Simulation summary

1. In7GaSe8, 2D sheet: PBEsol (remark: doubtful) electron affinity 4.3 eV
2. LiAuS2 (space group C2/m), (100) surface, 6.7 Å film: AM05 electron affinity 5.3 eV
3. (10-11) lithium hexafluorozirconate surface (space group P-31m, no. 162), 9.5 Å film: PBEsol electron affinity 3.3 eV
4. (010) BaCaSi surface (space group Pnma, no. 62), 12.5 Å film: BLYP electron affinity 2.3 eV
5. HfSnPtSe6 (space group Cm), sheet, 2 layers: r²SCAN+D3(BJ) electron affinity 4.8 eV
6. (010) GaAlN2 surface (space group Pna21, no. 33), 15.7 Å film: PBEsol electron affinity 3.4 eV
7. (11-20) B4PAsSb2 surface (space group R3m, no. 160), 7.0 Å film: LDA electron affinity 4.8 eV
8. WMoS3Se, 2D sheet: WC (remark: doubtful) electron affinity 4.1 eV
9. (100) Y2Ge3N4O3 surface (space group P-421m, no. 113), 11.7 Å film: PBEsol electron affinity 3.4 eV
10. InAl2NAs2, slab cut parallel to the (11-20) plane, about 8 Å thick (on the ordered crystal's own axes), with Sb for the outermost As: LDA electron affinity 4.4 eV
11. (100) Mg2La2Sb2N surface (space group I4/mmm, no. 139), 9.1 Å film: r²SCAN+SOC electron affinity 3.3 eV
12. InSbGeTe4 (space group R3m, no. 160), 2D sheet, 2 layers: HSE06 (remark: doubtful) electron affinity 5.2 eV